Computed values

The etch step (*Si)3Si• + IF5(g) → (*Si)3SiF + IF4(g) (the dangling bond taking F from IF5) on Si(111), with one H on each top Si atom (1.15 nm² cell) was studied in r2SCAN+rVV10, where its Si-F distance at the transition state (a bond that the reaction forms) equals 2.55 Å and its F-I distance at the transition state (a bond that the reaction breaks) equals 1.92 Å.
The etch step (*Ge)2(*GeH)Si(OH) + HF(g) → (*Ge)2SiF(OH) + *GeH2 (HF breaking the Si-Ge dimer bond) on Si0.5Ge0.5(100) surface with OH on the Si atom and H on the Ge atom of every dimer, on alternating sides of the dimer row (Si site with initial bond lengths Si-O 1.66 Å and Si-Ge 2.39, 2.39, 2.46 Å, breaking the 2.46 Å bond, 1.22 nm² cell) was studied in r2SCAN+rVV10 (remark: one random arrangement of the alloy), where its Si-F distance at the transition state (a bond that the reaction forms) equals 2.15 Å, its Ge-H distance at the transition state (a bond that the reaction forms) equals 2.02 Å, its F-H distance at the transition state (a bond that the reaction breaks) equals 1.02 Å, its Si-Ge distance at the transition state (a bond that the reaction breaks) equals 3.17 Å and its lower bound on the transition state's imaginary frequency equals 246 cm-1.
The etch step (*O)3SiF + FNO(g) → (*O)2SiF2 + *ONO (FNO breaking the Si-O back bond) on a-SiO2 (4.1 F/nm²) (Si site with initial bond lengths Si-F 1.56 Å and Si-O 1.61, 1.62, 1.64 Å, breaking the 1.64 Å bond, 1.45 nm² cell) was studied in r2SCAN+rVV10 (remark: one patch of a glass that a learned potential made; one site of one small amorphous model; the surface is metastable, as it has a lower form), where its Si-F distance at the transition state (a bond that the reaction forms) equals 1.64 Å, its O-N distance at the transition state (a bond that the reaction forms) equals 1.90 Å, its F-N distance at the transition state (a bond that the reaction breaks) equals 2.26 Å and its Si-O distance at the transition state (a bond that the reaction breaks) equals 1.98 Å.